La2YRh2 in No. 127 was studied in r²SCAN, where its CIELAB lightness L* equals 80, its a* equals 0.00, its CIE b* equals -1 and its C*_ab equals 1.
Within r²SCAN, La2Pd2GeBi in No. 187 is found to have a CIELAB lightness L* of 66, an a* of 6, a CIE b* of -3 and a C*_ab of 7.
SrLaIn2 in No. 47 was studied in r²SCAN, where its CIELAB lightness L* equals 82, its a* equals -4, its CIE b* equals 5 and its C*_ab equals 6.
BaSrAuSi3 in Fmmm was studied in r²SCAN, where its CIELAB lightness L* equals 71, its a* equals -2, its CIE b* equals 1 and its C*_ab equals 2.
V2Rh9Ir in P4/mmm was studied in r²SCAN, where its CIELAB lightness L* equals 90, its a* equals -1, its CIE b* equals 0.00 and its C*_ab equals 1.
Within r²SCAN, Sc6Pd5Bi in Immm is found to have a CIELAB lightness L* of 65, an a* of 8, a CIE b* of 6 and a C*_ab of 10.
YMgPt2 in P4/mmm was studied in r²SCAN, where its CIELAB lightness L* equals 87, its a* equals 0.00, its CIE b* equals 17 and its C*_ab equals 17.
Within r²SCAN, Sc3Au2Ga3 in No. 189 is found to have a CIELAB lightness L* of 78, an a* of 0.00, a CIE b* of 5 and a C*_ab of 6.
La4ON2 in No. 166 was studied in r2SCAN+rVV10, where its CIELAB lightness L* equals 58, its a* equals 18, its CIE b* equals 16 and its C*_ab equals 24.
Within r²SCAN, Sc4PTe2S in P2/m is found to have a CIELAB lightness L* of 64, an a* of 6, a CIE b* of 8 and a C*_ab of 10.
Within r²SCAN, Fe2AlSi in No. 225 is found to have a CIELAB lightness L* of 74, an a* of -3, a CIE b* of 5 and a C*_ab of 6.
CaLaIrPd in No. 216 was studied in r²SCAN, where its CIELAB lightness L* equals 78, its a* equals 2, its CIE b* equals 4 and its C*_ab equals 4.